First-principles data

Calculations on BaRuI$_6$ (barium ruthenium iodide) in #2 with DFT (r2SCAN) yield a volume of 44.7 Å³/atom.

Calculations on TiNb$_2$O$_3$ (titanium niobium oxide) in #123 with DFT (r2SCAN) yield a bulk modulus of 250 GPa.

With r2SCAN+rVV10, we obtain for Cu$_4$Bi$_2$O (copper bismuth oxide) in #1 a volume of 17.5 Å³/atom.

With r2SCAN+D4, we obtain for As$_2$Se$_3$ in #62 a formation energy of -0.10 eV/atom. Experimentally, As2Se3 (phase not stated) has a formation enthalpy of -24.5 kcal/mol (298 K).

Calculations on the Cs-Pb-Bi compound CsPbBi in #36 (spin-unpolarized) with DFT (r2SCAN) yield a formation energy of -0.39 eV/atom.

With DFT (r2SCAN), we obtain for Mg2RhH4 in Immm a volume of 10.7 Å³/atom.

Calculations on MgZnBeS3 in P21/c with r2SCAN+rVV10 yield a density of 3.12 g/cm³, an energy above competing phases of 153 meV/atom and a cohesive energy of 3.92 eV/atom.

Calculations on MoMn$_2$C$_2$ (molybdenum manganese carbide) in #63 with DFT (r2SCAN) yield a magnetic moment of 1.13 μB/atom.

With r2SCAN+rVV10, we obtain for AlBeZnLiO$_4$ in #82 a formation energy of -2.63 eV/atom.

Calculations on Co$_9$Ge (cobalt germanide) in #155 with DFT (r2SCAN) yield a density of 8.95 g/cm³, an energy above competing phases of 100 meV/atom, a cohesive energy of 4.56 eV/atom and a states at Fermi level of 0.92 per eV per atom.

With r2SCAN+rVV10, we obtain for orthorhombic K$_{2}$TiO$_{2}$Se in Cmcm a computed band gap of 2.52 eV.

Calculations on Lu$_2$CdN$_8$O$_{24}$ in #82 (start: r²SCAN) with GW (G0W0 from r2SCAN) yield a computed band gap of 7.78 eV.

Calculations on TiMn3RuP4 in C2/m with r2SCAN+rVV10 yield a formation energy of -0.74 eV/atom.

With r2SCAN+U+rVV10, we obtain for BiScO3 in P21/c (no spin) a density of 7.45 g/cm³.

Calculations on the Li-Hg-Pb compound LiHgPb$_2$ in #65 with DFT (r2SCAN) yield a volume of 24.7 Å³/atom.

With r2SCAN+rVV10, we obtain for BiSc2F3 in P2/m a formation energy of -3.10 eV/atom.

Calculations on Co3ZnAl2 in P4/mmm with DFT (PBEsol) yield a density of 7.29 g/cm³, an energy above competing phases of 11 meV/atom and a states at Fermi level of 0.34 per eV per atom.

With DFT (r2SCAN), we obtain for Fe$_2$Ho$_2$Si$_2$C in #12 (remark: 4f moments left out) a magnetic moment of 0.00 μB/atom.

Calculations on Al$_2$B$_5$ (aluminum boride) in #11 with DFT (r2SCAN) yield a volume of 8.8 Å³/atom.

With r2SCAN+rVV10, we obtain for CaZnUO5 in P-1 a computed least direct gap of 1.90 eV.

With DFT (r2SCAN), we obtain for Ta$_5$Si$_4$ (tantalum silicide) in #62 a bulk modulus of 216 GPa.

With DFT (r2SCAN), we obtain for Cu$_{15}$O$_{20}$As$_2$ in #12 a computed band gap of 0.00 eV.

With r2SCAN+rVV10, we obtain for ScInSb2 in Pm (no spin) a formation energy of -0.59 eV/atom.

With r2SCAN+U, we obtain for Al$_8$Cr$_3$O$_{15}$ (aluminum chromium oxide) in #10 a volume of 9.9 Å³/atom.